Calculations on the reaction O-H* + RuCp2 → O-Ru(C5H5)* + CpH (RuCp2 = bis(cyclopentadienyl)ruthenium) at a full inhibitor layer of acetic acid (bound by AcOH + OH* → C2H3O2* + H2O; 3.4 per nm²), less one molecule per cell, on OH-terminated amorphous SiO₂ (4.1 OH nm⁻²) (cell footprint 1.45 nm²) with r2SCAN+rVV10 (remark: one patch of a glass that a learned potential made; the slab has a lower form) yield a Bader charge of the reacting O atom at the transition state of -1.47 e, a Bader charge of the reacting H atom at the transition state of 0.44 e, a Bader charge of the reacting Ru atom at the transition state of 0.80 e and a Bader charge of the reacting C atom at the transition state of -0.20 e.